PtNi2F8 (space group C2/m) | r2SCAN+U shifted to the HSE06 gap | n∞ 1.71 | ε_inf 2.94 | real refractive index (589 nm) 1.75 | long-wavelength Δn 0.097 | birefringence (λ = 589 nm) 0.109 | Abbe number Vd 31
PuKCs2O5 (space group Immm) | r2SCAN shifted to the HSE06 gap | n∞ 1.94 | ε_inf 3.77 | real refractive index (589 nm) 2.02 | long-wavelength Δn 0.036 | birefringence (λ = 589 nm) 0.058 | Abbe number Vd 13
Ba6P2NBr3 (space group C2/m) | r2SCAN+rVV10 shifted to the HSE06 gap | n∞ 2.28 | ε_inf 5.22 | real refractive index (589 nm) 2.65 | long-wavelength Δn 0.043 | birefringence (λ = 589 nm) 0.177 | energy at which direct absorption first reaches 1 per micrometre 2.02 eV
Fe2BiYO6 (space group R3) | r2SCAN+U shifted to the HSE06 gap | n∞ 2.34 | ε_inf 5.48 | real refractive index (589 nm) 2.46 | long-wavelength Δn 0.079 | birefringence (λ = 589 nm) 0.097 | Abbe number Vd 14
V2MnO6 (space group C2/c) | r2SCAN+U shifted to the HSE06 gap | n∞ 2.16 | ε_inf 4.69 | real refractive index (589 nm) 2.33 | long-wavelength Δn 0.199 | birefringence (λ = 589 nm) 0.316 | energy at which direct absorption first reaches 1 per micrometre 2.73 eV
K(O2)4 (space group P1) | r2SCAN shifted to the HSE06 gap | n∞ 2.20 | ε_inf 4.82 | real refractive index (589 nm) 0.84 | long-wavelength Δn 0.752 | birefringence (λ = 589 nm) 1.618 | energy at which direct absorption first reaches 1 per micrometre 0.84 eV
Rb2SiSeS2 (space group C2/m) | r2SCAN+rVV10 shifted to the HSE06 gap | n∞ 1.94 | ε_inf 3.75 | real refractive index (589 nm) 1.99 | long-wavelength Δn 0.130 | birefringence (λ = 589 nm) 0.156 | Abbe number Vd 22
C16H15BrN2O (space group P-1) | r2SCAN+rVV10 shifted to the HSE06 gap | n∞ 1.78 | ε_inf 3.17 | real refractive index (589 nm) 1.83 | long-wavelength Δn 0.290 | birefringence (λ = 589 nm) 0.334 | Abbe number Vd 19
Ba5Nb2O11 (space group C2/c) | r2SCAN shifted to the HSE06 gap | n∞ 1.99 | ε_inf 3.97 | real refractive index (589 nm) 2.03 | long-wavelength Δn 0.017 | birefringence (λ = 589 nm) 0.018 | Abbe number Vd 35
Na6O5PCl (space group F-43m) | r2SCAN shifted to the HSE06 gap | n∞ 1.52 | ε_inf 2.31 | real refractive index (589 nm) 1.54 | Abbe number Vd 37 | energy at which direct absorption first reaches 1 per micrometre 4.11 eV | calculated absorption onset relative to the band gap 0.07 eV
KGdB4H16 (space group P2_1/c) | r2SCAN shifted to the HSE06 gap | n∞ 1.62 | ε_inf 2.63 | real refractive index (589 nm) 1.64 | long-wavelength Δn 0.032 | birefringence (λ = 589 nm) 0.033 | Abbe number Vd 44
FrCmSe2 (space group R-3m) | r2SCAN+rVV10 shifted to the HSE06 gap | n∞ 2.36 | ε_inf 5.58 | real refractive index (589 nm) 2.54 | long-wavelength Δn 0.094 | birefringence (λ = 589 nm) 0.148 | energy at which direct absorption first reaches 1 per micrometre 2.74 eV
PbBi2F8 (space group C2/m) | r2SCAN shifted to the HSE06 gap with spin–orbit coupling | n∞ 1.87 | ε_inf 3.51 | real refractive index (589 nm) 1.91 | long-wavelength Δn 0.033 | birefringence (λ = 589 nm) 0.034 | Abbe number Vd 31
Ba2ZnB2O6 (space group C2/m) | r2SCAN shifted to the HSE06 gap | n∞ 1.81 | ε_inf 3.26 | real refractive index (589 nm) 1.83 | long-wavelength Δn 0.075 | birefringence (λ = 589 nm) 0.079 | Abbe number Vd 59
C6H10O5 (space group C2) | r2SCAN+rVV10 shifted to the HSE06 gap | n∞ 1.59 | ε_inf 2.52 | real refractive index (589 nm) 1.60 | long-wavelength Δn 0.075 | birefringence (λ = 589 nm) 0.080 | Abbe number Vd 71
CsHgPuSe3 (space group Cmcm) | r2SCAN+rVV10 shifted to the HSE06 gap | n∞ 2.43 | ε_inf 5.89 | real refractive index (589 nm) 2.75 | long-wavelength Δn 0.231 | birefringence (λ = 589 nm) 0.459 | energy at which direct absorption first reaches 1 per micrometre 1.93 eV
MnCsPO3F3 (space group P2_1) | r2SCAN+U shifted to the HSE06 gap | n∞ 1.59 | ε_inf 2.52 | real refractive index (589 nm) 1.61 | long-wavelength Δn 0.054 | birefringence (λ = 589 nm) 0.058 | Abbe number Vd 35
UCeRb2N4 (space group P2/m) | r2SCAN shifted to the HSE06 gap | n∞ 2.43 | ε_inf 5.90 | real refractive index (589 nm) 2.59 | long-wavelength Δn 0.474 | birefringence (λ = 589 nm) 0.576 | energy at which direct absorption first reaches 1 per micrometre 3.13 eV
MoKCs2F6 (space group Fm-3m) | r2SCAN+U shifted to the HSE06 gap | n∞ 1.56 | ε_inf 2.43 | real refractive index (589 nm) 1.57 | Abbe number Vd 65 | energy at which direct absorption first reaches 1 per micrometre 6.98 eV | calculated absorption onset relative to the band gap 2.58 eV
Er3PrNa4S8 (space group R-3m) | r2SCAN shifted to the HSE06 gap | n∞ 2.22 | ε_inf 4.94 | real refractive index (589 nm) 2.33 | long-wavelength Δn 0.119 | birefringence (λ = 589 nm) 0.148 | Abbe number Vd 15
Bi2O3 (space group Pbcn) | r2SCAN shifted to the HSE06 gap | n∞ 2.30 | ε_inf 5.30 | real refractive index (589 nm) 2.41 | long-wavelength Δn 0.128 | birefringence (λ = 589 nm) 0.157 | Abbe number Vd 16; vs expt.: Bi2O3 (P21/c): refractive index 2.45 (at 589 nm)
LuNaTe2 (space group R-3m) | r2SCAN shifted to the HSE06 gap with spin–orbit coupling | n∞ 2.58 | ε_inf 6.67 | real refractive index (589 nm) 2.85 | long-wavelength Δn 0.172 | birefringence (λ = 589 nm) 0.289 | energy at which direct absorption first reaches 1 per micrometre 2.85 eV
IrSeBr (space group P3m1) | r2SCAN shifted to the HSE06 gap with spin–orbit coupling | n∞ 3.01 | ε_inf 9.03 | real refractive index (589 nm) 3.67 | long-wavelength Δn 0.483 | birefringence (λ = 589 nm) 0.604 | energy at which direct absorption first reaches 1 per micrometre 1.92 eV
MoRhO4 (space group I4_1md) | r2SCAN+U shifted to the HSE06 gap | n∞ 3.23 | ε_inf 10.4 | real refractive index (589 nm) 4.00 | long-wavelength Δn 0.101 | birefringence (λ = 589 nm) 1.277 | energy at which direct absorption first reaches 1 per micrometre 1.60 eV